Simulation summary

β-Si3N4(0001) surface with 6.0 NH2 and 6.0 NH groups per nm², surface N atom (bonded to 2 H and Si, and to In of the adsorbate; donating 2 H bonds to N; 0.1 Å below the adsorbate-free surface's top heavy atom) beside intact adsorbed InCl3, adsorbed at a surface density of 0.67 × 10¹⁴ per cm²
functional: r2SCAN on r2SCAN+rVV10 geometries
Bader charge on N in the ground state: -1.63 e
net Bader charge of the core-ionized nitrogen atom, core-hole charge included: -1.45 e